Calculated properties

## RhFeNi2O6 (R3), point defect Ni_Rh^×, pure-element reservoirs, 40-atom supercell
r2SCAN+rVV10 results
remark: doubtful: it includes the strain energy of another functional's geometry
energy of formation: 0.08 eV